Simulation summary

Formula	Symmetry	Theory	Result
Tl6BrCl5	C2/m	r2SCAN+rVV10	mean net atomic charge of Tl from Bader analysis 0.72 e; mean net atomic charge of Br from Bader analysis -0.66 e; mean net atomic charge of Cl from Bader analysis -0.73 e
NbVWMo2	#11	r²SCAN	mean net atomic charge of Nb from Bader analysis 0.49 e; mean net atomic charge of V from Bader analysis 0.66 e; mean net atomic charge of W from Bader analysis -0.61 e; mean net atomic charge of Mo from Bader analysis -0.27 e
La3BiS6	R-3	r2SCAN+rVV10	mean net atomic charge of La from Bader analysis 1.95 e; mean net atomic charge of Bi from Bader analysis 1.44 e; mean net atomic charge of S from Bader analysis -1.22 e
Ba2ScAlTe5	#36	r2SCAN+rVV10	mean net atomic charge of Ba from Bader analysis 1.41 e; mean net atomic charge of Sc from Bader analysis 1.71 e; mean net atomic charge of Al from Bader analysis 1.97 e; mean net atomic charge of Te from Bader analysis -1.30 e
ordered LiAg2In0.5Ga0.5	#123	r²SCAN	mean net atomic charge of Li from Bader analysis 0.86 e; mean net atomic charge of Ag from Bader analysis -0.50 e; mean net atomic charge of In from Bader analysis 0.14 e; mean net atomic charge of Ga from Bader analysis 0.12 e
Ni3AuC	#221	r²SCAN	mean net atomic charge of Ni from Bader analysis 0.49 e; mean net atomic charge of Au from Bader analysis -0.45 e; mean net atomic charge of C from Bader analysis -1.01 e
WNiPt	#44	r²SCAN	mean net atomic charge of W from Bader analysis 0.96 e; mean net atomic charge of Ni from Bader analysis -0.09 e; mean net atomic charge of Pt from Bader analysis -0.86 e
La3O3Se	R-3	r²SCAN	mean net atomic charge of La from Bader analysis 1.91 e; mean net atomic charge of O from Bader analysis -1.38 e; mean net atomic charge of Se from Bader analysis -1.35 e